{"formula": "N transport along the Σ9 (114) symmetric [1-10]-tilt grain boundary in face-centered cubic Rh", "xc": "RPBE", "remark": "the same calculation in r2SCAN missed its lab check", "energy of the substitutional N above the most stable state of N there [eV]": 1.36, "energy of the interstitial N above the most stable state of N there [eV]": 0.00}